r2SCAN run on Ba1 Mg4 N4 Sr1 in P-3m1, (0001) surface plane finished: surface energy = 0.7 J/m²
r2SCAN run on Zr7Ni2As8 in Pm, (100) surface, no spin finished: surface energy = 1.2 J/m²
r²SCAN+rVV10 run on Te3 Y1 in Cmcm, (010) surface plane finished: surface energy = 0.2 J/m²
r2SCAN run on Mn5 Si1 in C2/m, (310) surface plane finished: surface energy = 1.6 J/m²
r2SCAN run on Hf4 In1 S8 in P-3m1, (0001) surface plane finished: surface energy = 0.0 J/m²
r2SCAN run on Cu1 Ge1 Pt14 in P-1, (001) surface plane finished: surface energy = 1.5 J/m²
r²SCAN+D4 run on B10 C10 Li14 Pt5 in P3m1, (0001) surface plane finished: surface energy = 0.4 J/m²
r2SCAN run on Hf4 K1 N9 Nb2 in P2/m, (100) surface plane finished: surface energy = 1.1 J/m²
PBEsol run on β-SnWO4, (110) surface plane finished: surface energy = 0.2 J/m²
r2SCAN run on As2 O13 Zr4 in C2, (31-1) surface plane (remark: may be polar) finished: surface energy = 0.9 J/m²
r2SCAN run on La1 Ni2 Rh3 in P6/mmm, (21-31) surface plane, spin polarization neglected finished: surface energy = 2.0 J/m²
r²SCAN+rVV10 run on B1 Mg3 Sb3 in P6_3/m, (10-10) surface plane (remark: may be polar) finished: surface energy = 0.6 J/m²
r2SCAN run on Nb7C6 in R-3, (12-32) surface finished: surface energy = 1.9 J/m²
r²SCAN+rVV10 run on wurtzite BP in P6_3mc, (11-20) surface plane finished: surface energy = 1.9 J/m²
r2SCAN run on Ge2 Se1 Te1 in R3m, (0001) surface plane finished: surface energy = 0.0 J/m²
r2SCAN run on Sc2PtGe6 in Cmmm, (010) surface finished: surface energy = 1.2 J/m²
r2SCAN run on Y9Co8Al7 in Pm, (10-1) surface finished: surface energy = 1.3 J/m²
r2SCAN run on Al3 Cu1 Lu2 in R-3m, (0001) surface plane finished: surface energy = 1.6 J/m²
r2SCAN run on spinel ZnIn2O4 in Fd-3m, (100) surface plane (remark: may be polar) finished: surface energy = 1.5 J/m²
r2SCAN run on Cs8(NO2)(N3)7 in P42cm, (101) surface finished: surface energy = 0.2 J/m²
r2SCAN run on Bi1 Cd6 Mg6 P23 Sn12 in P1, (110) surface plane finished: surface energy = 0.7 J/m²
r2SCAN run on Sr2CoTaO6 in P-62c, (10-11) surface, no spin finished: surface energy = 1.5 J/m²
r2SCAN run on olivine-type BeAl2O4, (210) surface plane finished: surface energy = 2.2 J/m²
r2SCAN run on Mg5 S1 Se3 Te1 in P3m1, (11-23) surface plane finished: surface energy = 0.7 J/m²